Computed values

1. C14H8N4S6 [No. 2]: r²SCAN+rVV10 3p orbital population per S atom (occupied states) 3.8, occupied S 3p band center relative to the valence band maximum -4.73 eV
2. CaCoB14 [No. 74]: DFT (r2SCAN) magnetic moment 0.00 μB per atom